DFT results

Q: What does HSE06 give for Ta3AlC2 (P63/mmc) (+1.5% uniaxial strain along [1-100])?
A: The average DOS within approximately ±0.4 eV of the Fermi level is 0.134 states/eV per atom, the E_strain is 4.011 meV/atom and the uniaxial stress (tension positive) is 6.372 GPa.

Task: estimate the r2SCAN-L result for the barium iron lead oxide Ba3Fe2PbO9 (P-3m1) (remark: not the ground state).
Answer: average DOS within approximately ±0.4 eV of the Fermi level 0.213 states/eV per atom, DOS spin polarization near E_F -2.14 % and largest local spin magnetic moment μ_spin 3.015 Bohr magnetons

Q: What does PBEsol give for Sn2Cd3SSe4 (Imm2) (using the Zn2Cd3SSe4 cell parameters) (remark: without LO-TO splitting)?
A: The highest phonon wavenumber at q = 0 (without LO–TO splitting) is 293 cm-1.

Q: What does PBEsol give for the Co-Zn compound CoZn3 (I4/mmm) (using the CoPt3 cell parameters)?
A: The average DOS within approximately ±0.2 eV of the Fermi level is 0.788 states/eV per atom, the average v_F is 3.194 10⁵ m/s, the DOS spin polarization near E_F is -45.87 % and the largest local spin magnetic moment μ_spin is 0.869 Bohr magnetons.